DFT results

Au3W9C8 in P-6m2, No. 187 / r2SCAN / magnetic moment per atom 0.00 μ_B/atom
Ga2Pt3Si4 in P4/mbm, No. 127 / r2SCAN / magnetic moment per atom 0.00 μ_B/atom
SnCdAg2Se4 in Pc, No. 7 / HSE06 / theoretical minimum direct band gap 1.00 eV
VNb9O25 in I-4, No. 82, (100) face / r2SCAN / surface energy per unit area 0.89 J/m^2
Os2YB2 in Fddd, No. 70, (111) face / RPBE (remark: on (111), nearest to B and Os) / Ea(N2(g) dissociative adsorption, RPBE) 0.37 eV / RPBE energy barrier for N2 dissociation from the molecularly adsorbed state 1.44 eV / transition-state energy ETS for dissociative adsorption of N2 with the RPBE functional 0.37 eV / RPBE dissociative adsorption energy of N2 (adjacent fragments) -0.95 eV
CrLu2O6 in P21/m, No. 11, (001) face, on: anion / r²SCAN+U / adsorption energy of atomic hydrogen on a surface anion -0.75 eV
GaInAuAgO4 in P2/m, No. 10 / HSE06 / theoretical minimum direct band gap 2.06 eV / theoretical Eg (with SOC) 1.37 eV / theoretical density 8.58 g/cc / E_compound − E_competing phases 21 meV per atom
Al6In5ScO18 in Cm, No. 8 / r2SCAN / bulk modulus B0 164 GPa